Calculated properties

Calculations on the reaction O-H* + Al(iBu)3 → O-Al(iBu)2* + isobutane (Al(iBu)3 = triisobutylaluminium) on methyl-functionalized amorphous SiO₂ (model of SiOCH) with 2.8 Si-CH₃/nm² and 1.4 OH/nm² (1.45 nm² supercell, gas pressure 10 Pa) with transition-state theory on ωB97M-V//r²SCAN+rVV10 (remark: r2SCAN+rVV10 missed its lab check on sticking probabilities; crowded by its periodic images; one patch of a glass that a learned potential made; the slab may have a lower form) yield a base-10 logarithm of the per-site net rate in s⁻¹ at 150 °C, assuming no competing reactions of 4.3, a base-10 logarithm of the per-site net rate in s⁻¹ at 250 °C, assuming no competing reactions of 4.2, a base-10 logarithm of the per-site net rate in s⁻¹ at 350 °C, assuming no competing reactions of 4.1 and a base-10 logarithm of the per-site net rate in s⁻¹ at 450 °C, assuming no competing reactions of 3.6. With LAK on r²SCAN geometries, we obtain for an H atom (neighbours In at 1.72 Å (which has 4 O), Zn at 1.84 Å (5 O); nearest O at 2.50 and 2.63 Å; H at 2.21 Å) at an O vacancy holding two H (charge 0; as two H on metals; the missing O was bonded to 1 In and 2 Ga; nearest metals Ga at 2.0 Å, Ga at 2.0 Å, In at 2.4 Å, Zn at 2.9 Å and Zn at 3.0 Å) in InGaZnO₄ with an amorphous structure (remark: such values missed their lab check, which had only other elements; a learned potential made the glass) a ²H quadrupolar coupling constant (C_Q) of 0.087 MHz and a quadrupolar asymmetry of 0.09. Calculations on a single Ru atom adsorbed on a pseudomorphic Au single layer on Ru(0001) with r²SCAN+rVV10 (remark: the added element's arrangement is assumed) yield a nearest Au neighbor distance at the minimum-energy binding site of 2.65 angstrom, a zad − z_top(clean) at the lowest-energy site of 2.14 angstrom, a Bader charge at the lowest-energy site of 0.43 e and an adatom local spin magnetic moment, magnitude, by Hirshfeld analysis at the energetically most favorable site of 2.84 μB. Calculations on N₂O adsorbed on monolayer MoS₂ (freestanding) (undissociated, 0.72 molecules/nm²) with RPBE-D3//r²SCAN+rVV10 (remark: not checked against measurements) yield an adsorption energy E_ads (negative = exothermic) of -0.17 eV. Calculations on the reaction O-H* + MoO2Cl2 → O-MoO2Cl* + HCl at a full inhibitor layer of butyl(dimethylamino)dimethylsilane (bound by SiMe2(nBu)(NMe2) + H* → SiC6H15* + C2H7N; 2.7 per nm²) on a-Al₂O₃ (7.2 OH/nm²) (1.11 nm² supercell, gas pressure 10 Pa) with transition-state theory on ωB97M-V//r²SCAN+rVV10 (remark: not checked against measurements; one patch of a glass that a learned potential made; the slab has a lower form; with estimated vibrations) yield an Arrhenius parameter Ea for the rate constant from the adsorbed state at 400 °C of 1.47 eV, a log10 of the forward rate constant from the adsorbed state (s⁻¹) at 400 °C of 0.4, a log10 of the backward rate constant (s⁻¹) at 400 °C of 10.8 and a log10 of the probability of reaction per gas-surface collision at 400 °C of -13.4. Calculations on tetrakis(dimethylamido)hafnium adsorbed on a full inhibitor layer of 3-hexyne (bound by hexyne + H* → C6H11*; 2.5 per nm²) on amorphous HfO2 with 6.7 OH per nm² (1.19 nm² cell, gas at 10 Pa) with transition-state theory on optB88-vdW//r²SCAN+rVV10 (remark: not checked against measurements; one patch of a glass that a learned potential made; with estimated vibrations) yield a log₁₀ of the equilibrium fractional surface coverage of the undissociated molecule at 250 °C, reactions excluded of -6.3. With hybrid DFT (HSE06), we obtain for Ga on Si's site next to interstitial Fe in diamond cubic Si (Fd-3m) (charge 0, spin 3/2, about C3v symmetry, nucleus: Ga with 4 Si at 2.33 to 2.44 Å and 1 Fe at 2.49 Å, part of the defect, 2.49 Å from the atom with the most spin) (remark: the isotropic part lacks core polarization) an isotropic hf interaction constant a of ⁶⁹Ga of -16.5 MHz and a b(⁶⁹Ga) (axial hf term, A∥ = a + 2b) of -3.40 MHz. With DFT (r2SCAN), we obtain for one N atom replacing one O atom in amorphous Ga-Zn oxide (Ga:Zn atomic ratio 1:2) (O site originally coordinated by Ga (1.82 Å) and two Zn (1.92 and 1.99 Å)) (remark: a learned potential made the glass; not checked against measurements, and a related check on crystals missed; the RPA puts such levels lower in energy; one site in one model) a charge-state transition level (+1/-1) under the CBM of 1.12 eV. With r²SCAN ΔSCF, we obtain for an As vacancy defect (Vac_As) in zinc-blende GaAs (charge -1, atom: Ga with 3 As at 2.49 to 2.70 Å and 1 Ga at 2.78 Å, 2.1 Å from the defect) (remark: such values missed their lab check, which had only other elements; one k-point can split like atoms by about 0.3 eV) a Ga 2p core-level shift relative to the perfect crystal of -0.48 eV, an initial-state component of the gallium 2p XPS chemical shift, referenced to the defect-free host of -0.33 eV and a core-hole screening component of the gallium 2p XPS chemical shift vs. the defect-free crystal of -0.15 eV. With PBE0-D3(BJ)//ωB97X-D3(BJ), we obtain for the loss of H⁻ from SnH₃(NH₂) on gas-phase electron attachment to leave neutral SnH₂(NH₂) (remark: not checked against measurements) a minimum energy thermochemically required for the reaction at 0 K of 2.36 eV. With DFT (r2SCAN), we obtain for layered hexagonal phase of AlN containing calcium at 8.33% and silicon at 8.33% of the cation sites, constrained to stay flat (lattice-matched in plane to wurtzite (0001), biaxially strained by -2%, one SQS supercell (Al₄₀Ca₄Si₄N₄₈)) (remark: not checked against measurements) an energy difference from the wurtzite film, E − E_film(wurtzite) of 630.3 meV per formula unit. Calculations on a Be-on-Si substitution (Be_Si) in β-Si₃N₄ (BTE-RTA, T = 300 K, q = -2, n_def = 1e20 cm⁻³, carrier-phonon scattering not included) with r²SCAN + T-matrix and Boltzmann transport (remark: this method missed its lab check on dopants that give free carriers; the defect's scattering is probably a little low; the change in the bonds probably reaches beyond the atoms calculated; this method makes the pure crystal's conductivity far too high) yield a cut-off frequency below which phonon modes account for 50% of the lattice heat conduction of 4.2 THz and a phonon mean free path at 50% cumulative thermal conductivity of 330 nm. With ωB97X-D3(BJ), we obtain for gaseous CoFCl2 (name: dichlorofluorocobalt) a harmonic frequency 1 of 6 (lowest to highest) of 111 cm^-1, a harmonic frequency 2 of 6 (lowest to highest) of 130 cm^-1, a harmonic frequency 3 of 6 (lowest to highest) of 144 cm^-1, a harmonic frequency 4 of 6 (lowest to highest) of 411 cm^-1, a harmonic frequency 5 of 6 (lowest to highest) of 477 cm^-1 and a harmonic frequency 6 of 6 (lowest to highest) of 716 cm^-1. Calculations on a Si dangling bond (backed by three C) near the interface of nitrided SiO2 on the polar faces of 4H-SiC (0.7 Å into the 4H-SiC from interface 1, the Si face, (0001), of 4H-SiC against nitrided SiO2, total charge 0, reaction: Si• + H2 → Si-H + H) with HSE06 + transition-state theory with a kT/h prefactor (remark: one path at one site in one model; this method missed its lab check) yield a common logarithm of the forward rate coefficient in s⁻¹, with zero-point correction, at 125 °C of 6.4 and a common logarithm of the forward rate coefficient in s⁻¹, with zero-point correction, at 400 °C of 9.3. With ωB97M(2)//PBE0-D3(BJ), we obtain for gaseous IrHF2 a broken-symmetry singlet–triplet energy difference, E(BS singlet) − E(triplet) of 26.4 kJ mol⁻¹. With CCSD(T)//ωB97X-D3(BJ) (ωB97X-V for some structures), we obtain for the gas-phase reaction MoOF4 + SiH(NH2)3 → MoH(OSi(NH2)3)F4 (second reactant: a molecular model of a hydride on nitride; surface modeled: silicon nitride) (remark: not checked against measurements; the new group bends back onto the metal, which a surface may not allow) an enthalpy of reaction at 298 K of -27.7 kJ mol⁻¹.